{"compound": "Au₂SnSb(112̄0) slab", "space_group": "No. 166", "system": "4.1-Å-thick slab", "method": "r2SCAN", "density of states within about 0.2 eV of the Fermi energy [states/eV per atom]": 0.368}
{"compound": "ZnSn₂Bi(112̄0) slab", "space_group": "No. 160", "system": "6.5-Å-thick slab", "method": "LDA", "remark": "doubtful", "density of states within about 0.2 eV of the Fermi energy [states/eV per atom]": 0.352}
{"compound": "TaMo6", "space_group": "R-3m", "system": "(0001) surface, 12.7 Å film", "method": "r2SCAN", "density of states within about 0.2 eV of the Fermi energy [states/eV per atom]": 0.894}
{"compound": "Mg₃Hf₂", "space_group": "No. 166", "method": "r2SCAN", "density of states within about 0.2 eV of the Fermi energy [states/eV per atom]": 0.466}
{"compound": "Ta3WRu2", "space_group": "P4/mmm", "system": "(101) surface, 9.0 Å film", "method": "GAM", "density of states within about 0.2 eV of the Fermi energy [states/eV per atom]": 0.873}
{"compound": "Cr₄GeC₂As(112̄0) slab", "space_group": "No. 187", "system": "7.3-Å-thick slab", "method": "PBEsol", "remark": "doubtful", "density of states within about 0.2 eV of the Fermi energy [states/eV per atom]": 0.904}
{"compound": "Sc₃AuIn₂(110) slab", "space_group": "No. 123", "system": "9.4-Å-thick slab", "method": "vdW-DF3-opt1", "remark": "doubtful", "density of states within about 0.2 eV of the Fermi energy [states/eV per atom]": 0.984}
{"compound": "Sr2PdCuAs2", "space_group": "P-6m2", "system": "(11-20) surface, 6.3 Å film", "method": "HSE06", "density of states within about 0.2 eV of the Fermi energy [states/eV per atom]": 0.302}
{"compound": "SrMoNiP₂", "space_group": "No. 119", "method": "BLYP", "density of states within about 0.2 eV of the Fermi energy [states/eV per atom]": 0.435}
{"compound": "AgBrCl", "space_group": "No. 8", "system": "free-standing 2D crystal, 1-layer", "method": "r2SCAN+D3(BJ)", "density of states within about 0.2 eV of the Fermi energy [states/eV per atom]": 0.988}
{"compound": "HgSnBi₂(110) slab", "space_group": "No. 225", "system": "10.8-Å-thick slab", "method": "r2SCAN+SOC", "remark": "doubtful", "density of states within about 0.2 eV of the Fermi energy [states/eV per atom]": 0.420}
{"compound": "ZrAuGa(112̄0) slab", "space_group": "No. 186", "system": "8.7-Å-thick slab", "method": "PBEsol", "density of states within about 0.2 eV of the Fermi energy [states/eV per atom]": 0.813}